Simulation summary

[DFT-HSE06] ordered Ba1.5Sr0.5NiPO6 [P-4m2, No. 115]: maximum spin magnetic moment on a single atom = 1.771 Bohr magnetons
[DFT-r2SCAN] LaOsAl4 [Pmma, No. 51], under biaxial strain of +2.4% in the (010) plane: N(E) within ~0.4 eV of E_F = 0.377 states/eV per atom, half-trace of the in-plane stress tensor (compression negative) = 3.268 GPa
[revTPSS] Mg3Pd4Al2 [P-3m1, No. 164]: N(E) within ~0.2 eV of E_F = 0.360 states/eV per atom
[DFT-PBEsol] HfZrSnSe6 [P3m1, No. 156], pressure: 0.5 GPa: N(E) within ~0.2 eV of E_F = 0.396 states/eV per atom